Calculated properties

r²SCAN predicts that BeGa23Nb5PO48 (space group Cm) has a density of 5.49 g/cm³, an energy above competing phases of 55 meV/atom and a cohesive energy of 5.31 eV/atom.